Simulation summary

Calculations on hexagonal rubidium antimonide (No. 194) (+2.4% equibiaxial strain in (0001), other strain components zero) with GGA-PBEsol yield an average distance from each atom to its closest neighbor of 3.689 Å, a shortest Sb–X distance (X in the first shell) of 3.680 Å and a d_max from Sb to its first coordination shell of 4.168 Å.
With GGA-PBEsol, we obtain for 2H-silicon carbide (No. 186) (strained +3.38% in shear between [0001] and [1-100]) an average distance from each atom to its closest neighbor of 1.876 Å, a shortest Si–X distance (X in the first shell) of 1.874 Å and a d_max from Si to its first coordination shell of 1.897 Å.
With GGA-PBE, we obtain for HfSnO4 (No. 115) (with the lattice vectors of HfTiO4) an average distance from each atom to its closest neighbor of 2.024 Å and an avg. NN distance at the Sn site (4 neighbors) of 2.030 Å.
Calculations on Pb2SnTiO6 (No. 225) (-2.25% equibiaxial strain in (001), other strain components zero) with GGA-PBEsol yield an average distance from each atom to its closest neighbor of 2.095 Å, a shortest Pb–X distance (X in the first shell) of 2.762 Å and a d_max from Pb to its first coordination shell of 2.795 Å.
With GGA-PBE, we obtain for BaTiF6 (barium hexafluorotitanate) (No. 148) (with the lattice vectors of BaSnF6) an average distance from each atom to its closest neighbor of 1.987 Å and an avg. NN distance at the Ti site (6 neighbors) of 1.895 Å.
With GGA-PBE, we obtain for CdZn2S2Te (No. 44) (with the lattice vectors of MgZn2S2Te) an average distance from each atom to its closest neighbor of 2.446 Å and an avg. NN distance at the Cd site (4 neighbors) of 2.660 Å.
With PBE+D3(BJ), we obtain for VWS2Se2 (No. 187) (with the lattice vectors of TaWS2Se2) an average distance from each atom to its closest neighbor of 2.460 Å and an avg. NN distance at the V site (6 neighbors) of 2.482 Å.
With PBE+D3(BJ), we obtain for Al3B3N4As2 (No. 38) (with the lattice vectors of Al3B3N4P2) an average distance from each atom to its closest neighbor of 1.612 Å and an avg. NN distance at the As site (2 neighbors) of 1.897 Å.